compound & system & functional & remark & result \\
\hline
Ti(0001) (clean surface) & ordered monolayer of the phosphonic acid C4H11O3P (R-PO(OH)2 → RPO3H* + ½ H2, R = butyl), 3.85 × 10¹⁴ molecules/cm², 2 per cell & r2SCAN+rVV10 on rev-vdW-DF2 geometries & not checked against measurements; r2SCAN+rVV10's magnetism here may be an artefact; without spin, though the layer may be magnetic & per-molecule reaction energy ΔE$_r$ (from the uncoated surface and gaseous reactant, ΔE$_r$ < 0 favorable) -4.41 eV \\
bare WC(0001), ending in W & ordered monolayer of the carboxylic acid C5H10O2 (R-COOH → RCOO* + ½ H2, R = butyl), 3.9 × 10¹⁴ molecules/cm², 2 per cell & r2SCAN+rVV10 on rev-vdW-DF2 geometries & not checked against measurements; a carboxylate has bent over, and binds through its carbon too & per-molecule reaction energy ΔE$_r$ (from the uncoated surface and gaseous reactant, ΔE$_r$ < 0 favorable) -2.31 eV \\
Ni(111) (clean surface) & ordered monolayer of the thiol C8H18S (R-SH → RS* + ½ H2, R = octyl), 3.85 × 10¹⁴ molecules/cm², 1 per cell & rev-vdW-DF2 & not checked against measurements & per-molecule reaction energy ΔE$_r$ (from the uncoated surface and gaseous reactant, ΔE$_r$ < 0 favorable) -2.27 eV; areal reaction energy ΔE/A (uncoated surface and gas as reference, ΔE < 0 favorable) -8.7 eV/nm²; substrate work function before coating 5.37 eV \\
clean NiAl(110) surface & ordered monolayer of the carboxylic acid C7H5F9O2 (R-COOH → RCOO* + ½ H2, R = 1H,1H,2H,2H-perfluorohexyl), 2.47 × 10¹⁴ molecules/cm², 2 per cell & rev-vdW-DF2 & not checked against measurements & per-molecule reaction energy ΔE$_r$ (from the uncoated surface and gaseous reactant, ΔE$_r$ < 0 favorable) -1.86 eV; areal reaction energy ΔE/A (uncoated surface and gas as reference, ΔE < 0 favorable) -4.6 eV/nm²; substrate work function before coating 4.89 eV \\